{"formula": "In2GaN3", "sg": "No. 164", "xc": "PET-OMAD-S (machine-learned potential)", "V/N [Å³ per atom]": 12}